First-principles data

HSE06 on r2SCAN+rVV10 geometries gives a substrate-free HfO$_2$ film 6 cation layers thick, cut parallel to the (001) plane of the monoclinic P21/c crystal (per face and per 26 Å² cell: 1 O exchanged, each for 2 F) (remark: this method missed its lab check; the k-mesh can miss a band edge) an ionization energy from the bulk VBM averaged over both surfaces of 8.44 eV.
one-shot HSE06 on r2SCAN+rVV10 orbitals and geometries gives an isolated slab with 6 metal-atom layers built from bulk P42/nmc ZrO$_2$ in the (001) orientation (indexed with a = 3.6 Å, b = 3.6 Å, c = 5.2 Å, coverage of 2 HCl per 26 Å² on each surface) (remark: not checked against measurements; sensitive to the arrangement of H; the k-mesh can miss a band edge) an ionisation potential averaged over the two faces of 8.78 eV, an EA (average of both surfaces) of 4.05 eV and a calculated E$_{gap}$ (counting any surface states) of 4.73 eV.